Computed values

- AlN(10-10), with one NH2 on each top Al and one H on each top N, reaction N-AlMe2* + NH2 → N-AlMe(CH2)* + NH3 (hydrogen abstraction by a radical; following N-H* + AlMe3 → N-AlMe2* + CH4; the grafted Al is bonded to one N and one NH2 of the surface), 0.93 nm² cell: r2SCAN+rVV10 (remark: no other adsorption site was searched) ΔZPE of adsorption prior to reaction 0.03 eV
- monolayer of SnTe isostructural with SnS, +1% biaxial strain, nonpolar reference structure in the polar cell: r2SCAN meta-GGA (remark: not checked against measurements) total energy with respect to the polar structure 60.43 meV per 4-atom cell
- clean Ru(0001), one impact of a neutral 25 eV Ar atom, normal impact on a slab at 0 K, aimed 0.1 Å away from the topmost Ru, with a top Ru atom 0.10 Å off the incident axis and another Ru, 2.0 Å deep, 1.48 Å off it, signed depth from the topmost host atom, negative outward: r2SCAN molecular dynamics (remark: one trajectory, not a mean) increase in potential energy at t = 1.2 fs -0.03 eV, increase in potential energy at t = 7.1 fs -0.04 eV, increase in potential energy at t = 13 fs 0.07 eV, increase in potential energy at t = 19 fs 1.11 eV, increase in potential energy at t = 25.5 fs 13.08 eV, increase in potential energy at t = 28.4 fs 18.84 eV
- cadmium selenide (P6₃mc, no. 186), cobalt on a cadmium site at an I2-type (0001) stacking fault, defect charge of 0: r2SCAN meta-GGA (remark: not checked against measurements) E_seg at the site nearest the fault plane, negative for binding -0.016 eV, change in fault energy per 1% of sites, estimated for a dilute random solid solution -0.4 mJ/m²